Crystal  Method  Atomic volume [Å3/atom]
o-ScRuSi  DFT (PBEsol)  15.7